compound & space group & case & functional & remark & result \\
\hline
gamma-Li$_{2}$BeSiO$_{4}$ & - & electrons & r2SCAN with spin–orbit coupling & - & Seebeck coefficient at 900 K (doping 1e+18 per cm³) -566 μV/K; Seebeck coefficient at 900 K (doping 1e+19 per cm³) -368 μV/K; Seebeck coefficient at 900 K (doping 1e+20 per cm³) -182 μV/K \\
scheelite-type AgIO$_{4}$ & - & electrons & HSE06 with spin–orbit coupling & - & Seebeck coefficient at 900 K (doping 1e+18 per cm³) -516 μV/K; Seebeck coefficient at 900 K (doping 1e+19 per cm³) -320 μV/K; Seebeck coefficient at 900 K (doping 1e+20 per cm³) -142 μV/K \\
orthorhombic YNbPt$_{2}$Sn$_{2}$ & Pmn2$_{1}$, no. 31 & holes & r2SCAN with spin–orbit coupling & The undoped crystal's own electrons and holes change the coefficient by 10 μV/K or more up to 10¹⁸ per cm³ at 600 K and up to 10¹⁹ at 900 K, and the second set's often at heavier doping and lower temperature too. Those values, of which some even have their sign reversed, hang on the gap, and on giving electrons and holes the same relaxation time. HSE06 gives these bands a gap of 0.93 eV & Seebeck coefficient at 900 K (doping 1e+18 per cm³) -29 μV/K; Seebeck coefficient at 900 K (doping 1e+19 per cm³) 267 μV/K; Seebeck coefficient at 900 K (doping 1e+20 per cm³) 285 μV/K; Seebeck coefficient at 900 K (doping 1e+21 per cm³) 122 μV/K \\
monoclinic Cu$_{2}$Ga$_{2}$Te$_{3}$S & C2, no. 5 & electrons & r2SCAN with spin–orbit coupling & The undoped crystal's own electrons and holes change the coefficient by 10 μV/K or more up to 10¹⁸ per cm³ at 900 K, and the second set's often at heavier doping and lower temperature too. Those values hang on the gap, and on giving electrons and holes the same relaxation time. r2SCAN usually makes a gap too narrow. HSE06 gives these bands a gap of 1.36 eV & Seebeck coefficient at 900 K (doping 1e+18 per cm³) -468 μV/K; Seebeck coefficient at 900 K (doping 1e+19 per cm³) -344 μV/K; Seebeck coefficient at 900 K (doping 1e+20 per cm³) -192 μV/K; Seebeck coefficient at 900 K (doping 1e+21 per cm³) -95 μV/K \\
trigonal MgS$_{2}$O$_{6}$F$_{2}$ & P$\bar{3}$, no. 147 & electrons & HSE06 with spin–orbit coupling & - & Seebeck coefficient at 900 K (doping 1e+18 per cm³) -567 μV/K; Seebeck coefficient at 900 K (doping 1e+19 per cm³) -370 μV/K; Seebeck coefficient at 900 K (doping 1e+20 per cm³) -183 μV/K \\
Sr2Ta2O7 & Fd-3m & electrons & r2SCAN with spin–orbit coupling & - & Seebeck coefficient at 900 K (doping 1e+18 per cm³) -741 μV/K; Seebeck coefficient at 900 K (doping 1e+19 per cm³) -543 μV/K; Seebeck coefficient at 900 K (doping 1e+20 per cm³) -347 μV/K; Seebeck coefficient at 900 K (doping 1e+21 per cm³) -162 μV/K \\
SmCdGa & P-62m & electrons & r2SCAN with spin–orbit coupling & The undoped crystal's own electrons and holes change the coefficient by 10 μV/K or more up to 10²¹ per cm³ at 300 K, up to 10²¹ at 600 K and up to 10²¹ at 900 K, and the second set's often at heavier doping and lower temperature too. Those values hang on the overlap, and on giving electrons and holes the same relaxation time. r2SCAN can close a real gap. In the DFT code and without spin-orbit coupling, HSE06 gives these bands no gap & Seebeck coefficient at 900 K (doping 1e+18 per cm³) -23 μV/K; Seebeck coefficient at 900 K (doping 1e+19 per cm³) -24 μV/K; Seebeck coefficient at 900 K (doping 1e+20 per cm³) -28 μV/K; Seebeck coefficient at 900 K (doping 1e+21 per cm³) -46 μV/K \\
trigonal AlSiO$_{3}$ & P$\bar{3}$1m, no. 162 & electrons & HSE06 with spin–orbit coupling & - & Seebeck coefficient at 900 K (doping 1e+18 per cm³) -878 μV/K; Seebeck coefficient at 900 K (doping 1e+19 per cm³) -679 μV/K; Seebeck coefficient at 900 K (doping 1e+20 per cm³) -481 μV/K; Seebeck coefficient at 900 K (doping 1e+21 per cm³) -284 μV/K \\
orthorhombic KNa$_{2}$AuO$_{2}$ & Pnnm, no. 58 & holes & HSE06 with spin–orbit coupling & The holes are so heavy that they may hop rather than move in bands, which the calculation assumes & Seebeck coefficient at 900 K (doping 1e+18 per cm³) 860 μV/K; Seebeck coefficient at 900 K (doping 1e+19 per cm³) 661 μV/K; Seebeck coefficient at 900 K (doping 1e+20 per cm³) 463 μV/K; Seebeck coefficient at 900 K (doping 1e+21 per cm³) 264 μV/K \\
triclinic SrS$_{2}$O$_{7}$ & P$\bar{1}$, no. 2 & holes & r2SCAN with spin–orbit coupling & The holes are so heavy that they may hop rather than move in bands, which the calculation assumes & Seebeck coefficient at 900 K (doping 1e+18 per cm³) 852 μV/K; Seebeck coefficient at 900 K (doping 1e+19 per cm³) 653 μV/K; Seebeck coefficient at 900 K (doping 1e+20 per cm³) 454 μV/K; Seebeck coefficient at 900 K (doping 1e+21 per cm³) 254 μV/K \\
thortveitite-type Cd$_{2}$V$_{2}$O$_{7}$ & - & holes & HSE06 with spin–orbit coupling & - & Seebeck coefficient at 900 K (doping 1e+18 per cm³) 802 μV/K; Seebeck coefficient at 900 K (doping 1e+19 per cm³) 604 μV/K; Seebeck coefficient at 900 K (doping 1e+20 per cm³) 406 μV/K; Seebeck coefficient at 900 K (doping 1e+21 per cm³) 216 μV/K \\
orthorhombic Al$_{4}$As$_{2}$O$_{9}$ & Pbam, no. 55 & electrons & HSE06 with spin–orbit coupling & - & Seebeck coefficient at 900 K (doping 1e+18 per cm³) -616 μV/K; Seebeck coefficient at 900 K (doping 1e+19 per cm³) -418 μV/K; Seebeck coefficient at 900 K (doping 1e+20 per cm³) -227 μV/K; Seebeck coefficient at 900 K (doping 1e+21 per cm³) -82 μV/K \\
c-Na$_{3}$PSe$_{4}$ & - & holes & r2SCAN with spin–orbit coupling & - & Seebeck coefficient at 900 K (doping 1e+18 per cm³) 706 μV/K; Seebeck coefficient at 900 K (doping 1e+19 per cm³) 508 μV/K; Seebeck coefficient at 900 K (doping 1e+20 per cm³) 314 μV/K; Seebeck coefficient at 900 K (doping 1e+21 per cm³) 145 μV/K \\
cubic Y$_{2}$C$_{3}$ & I$\bar{4}$3d, no. 220 & holes & HSE06 with spin–orbit coupling & - & Seebeck coefficient at 900 K (doping 1e+18 per cm³) -11 μV/K; Seebeck coefficient at 900 K (doping 1e+19 per cm³) -11 μV/K; Seebeck coefficient at 900 K (doping 1e+20 per cm³) -7 μV/K; Seebeck coefficient at 900 K (doping 1e+21 per cm³) 29 μV/K \\
monoclinic Ag(C$_{4}$H$_{4}$N$_{2}$)(NO$_{2}$) & C2/c, no. 15 & electrons & HSE06 with spin–orbit coupling & - & Seebeck coefficient at 900 K (doping 1e+18 per cm³) -720 μV/K; Seebeck coefficient at 900 K (doping 1e+19 per cm³) -522 μV/K; Seebeck coefficient at 900 K (doping 1e+20 per cm³) -327 μV/K; Seebeck coefficient at 900 K (doping 1e+21 per cm³) -151 μV/K \\
tetragonal BiMgO$_{2}$F & P4mm, no. 99 & holes & HSE06 with spin–orbit coupling & - & Seebeck coefficient at 900 K (doping 1e+18 per cm³) 842 μV/K; Seebeck coefficient at 900 K (doping 1e+19 per cm³) 644 μV/K; Seebeck coefficient at 900 K (doping 1e+20 per cm³) 446 μV/K; Seebeck coefficient at 900 K (doping 1e+21 per cm³) 250 μV/K \\
rhombohedral Na$_{3}$Rh(NO$_{2}$)$_{6}$ & R$\bar{3}$m, no. 166 & holes & r2SCAN with spin–orbit coupling & - & Seebeck coefficient at 900 K (doping 1e+18 per cm³) 807 μV/K; Seebeck coefficient at 900 K (doping 1e+19 per cm³) 608 μV/K; Seebeck coefficient at 900 K (doping 1e+20 per cm³) 410 μV/K; Seebeck coefficient at 900 K (doping 1e+21 per cm³) 208 μV/K \\
monoclinic Bi$_{2}$Ti$_{4}$O$_{11}$ & C2/m, no. 12 & electrons & r2SCAN with spin–orbit coupling & - & Seebeck coefficient at 900 K (doping 1e+18 per cm³) -750 μV/K; Seebeck coefficient at 900 K (doping 1e+19 per cm³) -552 μV/K; Seebeck coefficient at 900 K (doping 1e+20 per cm³) -354 μV/K; Seebeck coefficient at 900 K (doping 1e+21 per cm³) -162 μV/K \\
orthorhombic NaAl(CO$_{3}$)(OH)$_{2}$ & Imma, no. 74 & electrons & r2SCAN with spin–orbit coupling & - & Seebeck coefficient at 900 K (doping 1e+18 per cm³) -602 μV/K; Seebeck coefficient at 900 K (doping 1e+19 per cm³) -406 μV/K; Seebeck coefficient at 900 K (doping 1e+20 per cm³) -225 μV/K; Seebeck coefficient at 900 K (doping 1e+21 per cm³) -97 μV/K \\
triclinic Na$_{2}$B$_{2}$O$_{4}$(OH)$_{4}$·6H$_{2}$O & P$\bar{1}$, no. 2 & holes & r2SCAN with spin–orbit coupling & The holes are so heavy that they may hop rather than move in bands, which the calculation assumes & Seebeck coefficient at 900 K (doping 1e+18 per cm³) 781 μV/K; Seebeck coefficient at 900 K (doping 1e+19 per cm³) 582 μV/K; Seebeck coefficient at 900 K (doping 1e+20 per cm³) 383 μV/K; Seebeck coefficient at 900 K (doping 1e+21 per cm³) 177 μV/K \\
monoclinic BiTaF$_{8}$ & P2$_{1}$/m, no. 11 & electrons & r2SCAN with spin–orbit coupling & - & Seebeck coefficient at 900 K (doping 1e+18 per cm³) -768 μV/K; Seebeck coefficient at 900 K (doping 1e+19 per cm³) -570 μV/K; Seebeck coefficient at 900 K (doping 1e+20 per cm³) -372 μV/K; Seebeck coefficient at 900 K (doping 1e+21 per cm³) -174 μV/K \\
MoSi2-type OsAl$_{2}$ & - & holes & HSE06 with spin–orbit coupling & - & Seebeck coefficient at 900 K (doping 1e+18 per cm³) 579 μV/K; Seebeck coefficient at 900 K (doping 1e+19 per cm³) 411 μV/K; Seebeck coefficient at 900 K (doping 1e+20 per cm³) 227 μV/K; Seebeck coefficient at 900 K (doping 1e+21 per cm³) 110 μV/K \\
Sc3RhC4 & C2/m & holes & r2SCAN with spin–orbit coupling & The undoped crystal's own electrons and holes change the coefficient by 10 μV/K or more up to 10²¹ per cm³ at 300 K, up to 10²¹ at 600 K and up to 10²¹ at 900 K, and the second set's often at heavier doping and lower temperature too. Those values hang on the overlap, and on giving electrons and holes the same relaxation time. r2SCAN can close a real gap & Seebeck coefficient at 900 K (doping 1e+18 per cm³) 20 μV/K; Seebeck coefficient at 900 K (doping 1e+19 per cm³) 20 μV/K; Seebeck coefficient at 900 K (doping 1e+20 per cm³) 22 μV/K; Seebeck coefficient at 900 K (doping 1e+21 per cm³) 37 μV/K \\
ThTa2O7 & C2/m & holes & r2SCAN with spin–orbit coupling & - & Seebeck coefficient at 900 K (doping 1e+18 per cm³) 755 μV/K; Seebeck coefficient at 900 K (doping 1e+19 per cm³) 557 μV/K; Seebeck coefficient at 900 K (doping 1e+20 per cm³) 359 μV/K; Seebeck coefficient at 900 K (doping 1e+21 per cm³) 164 μV/K \\
NaLi2BP2O8 & P-1 & holes & HSE06 with spin–orbit coupling & - & Seebeck coefficient at 900 K (doping 1e+18 per cm³) 816 μV/K; Seebeck coefficient at 900 K (doping 1e+19 per cm³) 617 μV/K; Seebeck coefficient at 900 K (doping 1e+20 per cm³) 419 μV/K; Seebeck coefficient at 900 K (doping 1e+21 per cm³) 224 μV/K \\
monoclinic Sr$_{3}$CaSn$_{4}$O$_{12}$ & Pm, no. 6 & holes & r2SCAN with spin–orbit coupling & - & Seebeck coefficient at 900 K (doping 1e+18 per cm³) 819 μV/K; Seebeck coefficient at 900 K (doping 1e+19 per cm³) 621 μV/K; Seebeck coefficient at 900 K (doping 1e+20 per cm³) 423 μV/K; Seebeck coefficient at 900 K (doping 1e+21 per cm³) 228 μV/K \\
monoclinic Sr$_{2}$GeF$_{8}$ & C2/m, no. 12 & electrons & r2SCAN with spin–orbit coupling & - & Seebeck coefficient at 900 K (doping 1e+18 per cm³) -590 μV/K; Seebeck coefficient at 900 K (doping 1e+19 per cm³) -392 μV/K; Seebeck coefficient at 900 K (doping 1e+20 per cm³) -203 μV/K; Seebeck coefficient at 900 K (doping 1e+21 per cm³) -65 μV/K \\
trigonal Sr$_{4}$V$_{2}$O$_{9}$ & P$\bar{3}$c1, no. 165 & holes & HSE06 with spin–orbit coupling & The holes are so heavy that they may hop rather than move in bands, which the calculation assumes & Seebeck coefficient at 900 K (doping 1e+18 per cm³) 875 μV/K; Seebeck coefficient at 900 K (doping 1e+19 per cm³) 677 μV/K; Seebeck coefficient at 900 K (doping 1e+20 per cm³) 478 μV/K; Seebeck coefficient at 900 K (doping 1e+21 per cm³) 277 μV/K \\
monoclinic BaSrBi$_{2}$O$_{6}$ & P2$_{1}$, no. 4 & electrons & r2SCAN with spin–orbit coupling & The undoped crystal's own electrons and holes change the coefficient by 10 μV/K or more up to 10¹⁸ per cm³ at 600 K and up to 10¹⁹ at 900 K, and the second set's often at heavier doping and lower temperature too. Those values hang on the gap, and on giving electrons and holes the same relaxation time. r2SCAN usually makes a gap too narrow. HSE06 gives these bands a gap of 1.00 eV & Seebeck coefficient at 900 K (doping 1e+18 per cm³) -186 μV/K; Seebeck coefficient at 900 K (doping 1e+19 per cm³) -325 μV/K; Seebeck coefficient at 900 K (doping 1e+20 per cm³) -213 μV/K; Seebeck coefficient at 900 K (doping 1e+21 per cm³) -89 μV/K \\
cubic HfW$_{2}$O$_{8}$ & P2$_{1}$3, no. 198 & holes & r2SCAN with spin–orbit coupling & The holes are so heavy that they may hop rather than move in bands, which the calculation assumes & Seebeck coefficient at 900 K (doping 1e+18 per cm³) 817 μV/K; Seebeck coefficient at 900 K (doping 1e+19 per cm³) 619 μV/K; Seebeck coefficient at 900 K (doping 1e+20 per cm³) 420 μV/K; Seebeck coefficient at 900 K (doping 1e+21 per cm³) 218 μV/K \\
orthorhombic TiPdGe & Pnma, no. 62 & electrons & r2SCAN with spin–orbit coupling & The undoped crystal's own electrons and holes change the coefficient by 10 μV/K or more up to 10²⁰ per cm³ at 300 K, up to 10²¹ at 600 K and up to 10²¹ at 900 K, and the second set's often at heavier doping and lower temperature too. Those values, of which some even have their sign reversed, hang on the overlap, and on giving electrons and holes the same relaxation time. HSE06 gives these bands no gap & Seebeck coefficient at 900 K (doping 1e+18 per cm³) 15 μV/K; Seebeck coefficient at 900 K (doping 1e+19 per cm³) 15 μV/K; Seebeck coefficient at 900 K (doping 1e+20 per cm³) 8 μV/K; Seebeck coefficient at 900 K (doping 1e+21 per cm³) -44 μV/K \\
trigonal GeSiO$_{4}$ & P3$_{1}$21, no. 152 & electrons & HSE06 with spin–orbit coupling & - & Seebeck coefficient at 900 K (doping 1e+18 per cm³) -542 μV/K; Seebeck coefficient at 900 K (doping 1e+19 per cm³) -346 μV/K; Seebeck coefficient at 900 K (doping 1e+20 per cm³) -162 μV/K \\